First-principles data

r²SCAN+SOC run on hcp Hf in P63/mmc finished: density of states N(E) averaged over approximately E_F ± 0.4 eV = 0.798 states/eV per atom
vdW-DF2 run on orthorhombic HfTiSiGe in #51, 2 + 2 superlattice (remark: doubtful: it relaxed to a cell whose proportions differ from the given one's by over 8%) finished: density of states N(E) averaged over approximately E_F ± 0.4 eV = 0.579 states/eV per atom
DFT-LDA run on MnCoPtNi in Pmmm finished: density of states N(E) averaged over approximately E_F ± 0.4 eV = 1.342 states/eV per atom, spin polarization near the Fermi level = 9.57 %, largest local spin magnetic moment μ_spin = 2.862 Bohr magnetons
DFT (PBEsol) run on orthorhombic TaVC2 (tantalum vanadium carbide) in #44 finished: density of states N(E) averaged over approximately E_F ± 0.4 eV = 0.819 states/eV per atom
DFT (PBEsol) run on BaSrMoWO6 in P4/mmm, 2 + 2 superlattice finished: density of states N(E) averaged over approximately E_F ± 0.4 eV = 0.353 states/eV per atom
DFT (PBE) run on monoclinic Y2Al2SiGe in #12, 2 + 2 superlattice finished: density of states N(E) averaged over approximately E_F ± 0.4 eV = 0.303 states/eV per atom
DFT (PBE) run on Hf3ZrSiCN2 in P1, 2 + 2 superlattice finished: density of states N(E) averaged over approximately E_F ± 0.4 eV = 0.304 states/eV per atom
DFT (PBEsol) run on trigonal intermetallic IrPt in #164, 2 + 2 superlattice finished: density of states N(E) averaged over approximately E_F ± 0.4 eV = 1.360 states/eV per atom
RPBE run on hexagonal HfTiCN in #187, 4 + 4 superlattice finished: density of states N(E) averaged over approximately E_F ± 0.4 eV = 0.256 states/eV per atom
DFT (r2SCAN) run on orthorhombic tungsten tetraboride (WB4) in #71 finished: density of states N(E) averaged over approximately E_F ± 0.4 eV = 0.097 states/eV per atom
LAK run on Hf3ZrC2N2 in Pm finished: density of states N(E) averaged over approximately E_F ± 0.4 eV = 0.217 states/eV per atom
WC run on trigonal Hf2ZrCN2 in #156 finished: density of states N(E) averaged over approximately E_F ± 0.4 eV = 0.267 states/eV per atom
DFT (PBEsol) run on monoclinic intermetallic PdIrCo4Pt2 in #10, 1 + 1 superlattice finished: density of states N(E) averaged over approximately E_F ± 0.4 eV = 1.196 states/eV per atom, spin polarization near the Fermi level = -48.28 %, largest local spin magnetic moment μ_spin = 1.893 Bohr magnetons
DFT (PBEsol) run on SnSb in P6/mmm, 2 + 2 superlattice finished: density of states N(E) averaged over approximately E_F ± 0.4 eV = 0.546 states/eV per atom
revTPSS run on rhombohedral intermetallic TaMoW6 in #166, 1 + 1 superlattice finished: density of states N(E) averaged over approximately E_F ± 0.4 eV = 0.431 states/eV per atom
revPBE run on trigonal Ta2NbVC2 (tantalum niobium vanadium carbide) in #156, 1 + 1 superlattice finished: density of states N(E) averaged over approximately E_F ± 0.4 eV = 0.448 states/eV per atom
SCAN run on Ti2AlSb in Pmmm finished: density of states N(E) averaged over approximately E_F ± 0.4 eV = 0.685 states/eV per atom
DFT (PBE) run on tetragonal Nb6GaSb (niobium gallium antimonide) in #115, 2 + 2 superlattice (remark: doubtful) finished: density of states N(E) averaged over approximately E_F ± 0.4 eV = 0.999 states/eV per atom
LDA (VWN) run on NbAl5 in P6322 (remark: doubtful) finished: density of states N(E) averaged over approximately E_F ± 0.4 eV = 0.499 states/eV per atom
PBE+D3(BJ) run on ZrSnSe2S2 in P2/m, 4 + 4 superlattice (remark: doubtful: the k-mesh, or the interpolation on it, may be too coarse) finished: density of states N(E) averaged over approximately E_F ± 0.4 eV = 0.188 states/eV per atom
DFT (PBEsol) run on cubic cesium hexabromotungstate(IV) (Cs2WBr6) in #225 (remark: doubtful) finished: density of states N(E) averaged over approximately E_F ± 0.4 eV = 0.765 states/eV per atom
WC run on hexagonal intermetallic MoRe3 in #187 finished: density of states N(E) averaged over approximately E_F ± 0.4 eV = 1.003 states/eV per atom
SCAN run on orthorhombic AlInGa2N2As2 in #25, 1 + 1 superlattice finished: density of states N(E) averaged over approximately E_F ± 0.4 eV = 0.108 states/eV per atom
DFT (r2SCAN) run on orthorhombic Pd2GeSi in #31 finished: density of states N(E) averaged over approximately E_F ± 0.4 eV = 0.282 states/eV per atom
TPSS run on cubic platinum (Pt) in #225 (remark: doubtful) finished: density of states N(E) averaged over approximately E_F ± 0.4 eV = 1.510 states/eV per atom
DFT (r2SCAN) run on AlInMnNi in P4mm, 1 + 1 superlattice finished: density of states N(E) averaged over approximately E_F ± 0.4 eV = 0.454 states/eV per atom, spin polarization near the Fermi level = -13.74 %, largest local spin magnetic moment μ_spin = 3.262 Bohr magnetons
vdW-DF-cx run on PdBrCl in R3m, 1 + 1 superlattice (remark: doubtful) finished: density of states N(E) averaged over approximately E_F ± 0.4 eV = 1.361 states/eV per atom
DFT (PBEsol) run on MnFeCo4Ni2 in P3m1, 2 + 2 superlattice finished: density of states N(E) averaged over approximately E_F ± 0.4 eV = 1.228 states/eV per atom, spin polarization near the Fermi level = -21.48 %, largest local spin magnetic moment μ_spin = 2.253 Bohr magnetons
r²SCAN+rVV10 run on orthorhombic HfZrN (hafnium zirconium nitride) in #65, 1 + 1 superlattice finished: density of states N(E) averaged over approximately E_F ± 0.4 eV = 0.407 states/eV per atom
DFT-LDA run on tetragonal intermetallic Ni2GaAl in #123 finished: density of states N(E) averaged over approximately E_F ± 0.4 eV = 0.441 states/eV per atom
DFT-LDA run on hexagonal SrLaGe4 (strontium lanthanum germanide) in #191, 1 + 1 superlattice finished: density of states N(E) averaged over approximately E_F ± 0.4 eV = 0.493 states/eV per atom
DFT (PBEsol) run on orthorhombic AlGaSb2 (aluminum gallium antimonide) in #21 finished: density of states N(E) averaged over approximately E_F ± 0.4 eV = 0.373 states/eV per atom